r²SCAN gives orthorhombic Ta2O5 (Pbam) (remark: doubtful) a hole effective mass (harmonic mean over directions) of 4.681 m_e.
PBEsol+DMFT gives MgMnCu4Al2 (P4/mmm) (remark: not the ground state) a maximum dynamically screened moment of a d shell in the paramagnetic state of 3.354 Bohr magnetons and a largest instantaneous d-shell magnetic moment of 3.526 Bohr magnetons.
rSCAN gives 2H-NbS2 (+1.5% [1-100] uniaxial strain) a DOS within ~0.2 eV of E_F of 0.905 states/eV per atom.
HSE06 predicts that Na2CoS2 (Ibam) (remark: doubtful: it relaxed to a cell whose proportions differ from the given one's by over 8%) has a maximum local spin moment of 2.566 Bohr magnetons.
PBEsol predicts that Sc5RhPd4 (P4/mmm) has an E_form of -0.91 eV/atom.
HSE06 predicts that monoclinic Cs2BaCd2Te4 (C2/m) has a length of lattice vector a of 18.43 Å, a cell length b of 4.798 Å, a lattice parameter c of 9.260 Å, a ρ of 4.921 g/cm^3, an average nearest-neighbour interatomic distance of 3.138 Å and a conventional-cell β of 110.2 deg.
r²SCAN gives tetragonal MgPd5Cd2 (I4/mmm) a c33 of 147.7 GPa, a c44 of 82.35 GPa, a ν_H of 0.365, an aggregate compressional wave velocity V_P of 4.319 km s⁻¹, a transverse wave speed c_T in a polycrystalline solid of 1.993 km s⁻¹ and a Debye temperature from elastic constants of 264.9 K.
PBEsol gives Y3Ir (Cmcm) an average volume per atom of 25.9 Å³ per atom.
MS-PBEl gives tetragonal ScPd5Sb (P4/mmm) (remark: doubtful: it includes the strain energy of another functional's geometry) an E_form of -0.75 eV/atom.
r2SCAN-L predicts that monoclinic InAl5P2As4 (Cm) has a hole effective mass (harmonic mean over directions) of 0.305 m_e.
PBEsol predicts that cubic Ta3NbCo8Ga4 (Pm-3m) (↑↓↑↓ spin stacking of (111) planes) has a ρ of 11.44 g/cm^3 and an average nearest-neighbour interatomic distance of 2.536 Å.
DD-r2SCANH gives rhombohedral Al3PO7 (R3m) a calculated band-gap energy of 9.52 eV.